First-principles data

unsupported 8-cation-layer (011) slab cleaved from ferroelectric o-HfO2 (Pca21), polar c axis, 1 × (3 O → 2 N) per 37 Å² cell on each surface
functional: r2SCAN on r2SCAN+rVV10 geometries
remark: not checked against measurements; includes the effect of the field from its faces' net charge; rough, as the bare film leaves this phase
energy change from the bare film (per 3 O replaced by 2 N, taking up NH3 and giving off H2O, negative if favorable): 5.236 eV

bare Co(0001), C atom (in C2H5; bonded to 3 H and C) of reacted GaEt3 (split into C4H10Ga (on Co) and C2H5 (on Co)), coverage 1.19 per nm²
functional: r2SCAN ΔSCF on r2SCAN+rVV10 geometries
remark: its lab check passed, but had no case like this; other products may be lower
core-level C 1s binding energy (from the Fermi level, calibrated to one measured line): 284.42 eV

hydroxylated m-ZrO2(-111) surface (4.5 bridging OH/nm²), reaction [C4H8O]H* + Ru(EtCp)2 → [C4H8O]Ru(EtCp)* + EtCpH (Ru(EtCp)2 = bis(ethylcyclopentadienyl)ruthenium) at a full inhibitor layer of butanal (bound by butanal + H* → C4H9O*; 3.0 per nm²), less one molecule per cell,, cell footprint 1.33 nm²
functional: HSE06-D3(BJ)//r2SCAN+rVV10
remark: not checked against measurements
reaction energy (from the separated reactants to the adsorbed products): 1.46 eV

Co2HfSi2 (space group #139)
functional: TASK
remark: not checked against measurements
ballistic conductance per area (across the (001) plane): 0.748 ×10¹⁵ S/m²
ballistic conductance per area (across the (100) plane): 0.500 ×10¹⁵ S/m²
ballistic conductance per area (across the (110) plane): 0.478 ×10¹⁵ S/m²
ballistic conductance per area (across the (101) plane): 0.531 ×10¹⁵ S/m²
ballistic conductance per area (across the (111) plane): 0.506 ×10¹⁵ S/m²
ballistic conductance per area (mean over all planes): 0.587 ×10¹⁵ S/m²

hydroxylated (101) surface of α-cristobalite SiO2 with 4.9 single silanol groups nm⁻², etch step (*NH)2(*O)SiF + HCl(g) → (*NH)(*O)SiClF···*NH2 (HCl adding across the Si-N back bond; NH in place of two of the site's O neighbours), simulation cell with a 1.63 nm² cross-section parallel to the surface
functional: RPBE//r2SCAN+rVV10
remark: r2SCAN+rVV10 missed its lab check on barriers; the saddle covers only part of the step
activation barrier (from the adsorbed state): 0.73 eV
transition-state energy (relative to the separated reactants): 0.71 eV
reverse barrier: 0.20 eV

a-InGaZnO (In:Ga:Zn = 1:2:1), O atom (bonded to 2 Ga and 1 Zn; 3.49 Å from the defect) at an O vacancy holding one H (charge -1; as H on metal; the missing O was bonded to 1 Ga and 3 Zn; nearest metals Zn at 1.7 Å, Zn at 1.8 Å, Zn at 2.3 Å, Ga at 2.8 Å and In at 3.5 Å)
functional: HSE06 on r2SCAN geometries
remark: such values missed their lab check; a learned potential made the glass; metals trap two of the electrons, and in HSE06 such forms are almost never as stable as charge +1
quadrupole coupling C_Q of ¹⁷O: 5.61 MHz

amorphous indium zinc oxide (1:5 In:Zn) with one O replaced by Cl, charge +1, as a chloride ion, with Cl bonded to Zn at 2.39 Å, Zn at 2.40 Å, Zn at 2.44 Å
functional: DFT-r2SCAN
remark: a learned potential made the glass
highest harmonic wavenumber of the defect's atoms, with the host held: 261 cm-1
Bader charge of that Cl: -0.66 e

the gas-phase reaction TiCp2Me2 + NH3 → TiCpMe2(NH2) + CpH
functional: CCSD(T)//PBE0-D3(BJ)
remark: not checked against measurements
reaction enthalpy at 298 K: 79.8 kJ/mol

stack of monoclinic HfO2(010) between W(110) electrodes with 5.6 more O per nm², at interface 2
functional: DFT-r2SCAN
remark: one small model of the interface; the same calculation in HSE06 failed its lab check on electron barriers
hole barrier from the Fermi level to the oxide's VBM: 3.07 eV

interface-adjacent H interstitial in the Al2O3/GaN(0001) heterostructure, Al2O3 on N-face GaN(000-1), interface 2, 3.5 Å deep in the GaN, 1 N neighbours for q = +1, 3 Ga for q = -1
functional: TASK
remark: one site in one model; one charge is only metastable; the H stays a proton, with its electrons on the stack's own atoms; its depth differs with its charge; the same calculation in HSE06 missed its lab check
transition level above valence band of GaN (+1/0): 3.99 eV

reaction [Hf(OH)4(H2O)2] + C6H6O2 ⇌ [Hf(C6H4O2)(OH)2(H2O)2] + 2 H2O in aqueous solution, ligand, in any protonation state: catecholate
functional: ωB97M-V/SMD//B3LYP-D4 with no outer waters
remark: not checked against measurements, and ωB97M-V/SMD's mean absolute error on binding constants is 8.1 log units
log10 of the equilibrium constant at 25 °C: 5.6
standard Gibbs energy of reaction at 25 °C: -32.2 kJ/mol

tetragonal polymorph of Hf0.5Zr0.5O2 (P42/nmc) with 6.25% of its cation sites taken by Lu and 6.25% by Ta, σ = 0, single SQS configuration, Hf14Zr14Lu2Ta2O64
functional: r2SCAN+rVV10
remark: not checked against measurements
Hill bulk modulus: 184 GPa
Hill shear modulus: 59 GPa

atomic F adsorbed on Ir(111), with a quarter layer of O in fcc hollows (2×2), surface concentration 0.98E14 cm-2
functional: r2SCAN+rVV10
net Bader charge on the adsorbate: -0.58 e
work function change on adsorption: 0.37 eV
magnitude of the adsorbate's Hirshfeld spin moment: 0.00 μB

isolated copper adatom on the clean (0001) face of alpha-phase Al2O3
functional: r2SCAN+rVV10
distance to the nearest O atom (at its lowest site): 2.03 Å
height above the clean surface's outermost atom (at its lowest site): 1.52 Å
Bader charge (at its lowest site): 0.06 e
magnitude of its Hirshfeld spin moment (at its lowest site): 0.58 μB

amorphous InGaO_x (In/Ga = 3/1), In atom (bonded to 6 O; 3.36 Å from the defect) at an O vacancy holding one H (charge +1; as H on metal; the missing O was bonded to 1 In and 2 Ga; nearest metals Ga at 2.1 Å, In at 2.3 Å, Ga at 2.7 Å, Ga at 3.3 Å and In at 3.5 Å)
functional: LAK on r2SCAN geometries
remark: such values missed their lab check, which had only other elements; a learned potential made the glass
quadrupole coupling C_Q of ¹¹⁵In: 177 MHz

amorphous indium gallium oxide (1:1 In:Ga) with one O replaced by N, O site originally coordinated by Ga (1.83 Å) and two In (2.09 and 2.10 Å)
functional: DFT-r2SCAN
remark: a learned potential made the glass; not checked against measurements, and a related check on crystals missed; a single hole may be bound too weakly; one site in one model
transition level below conduction band (0/-1): 0.15 eV
transition level above valence band (0/-1): 1.27 eV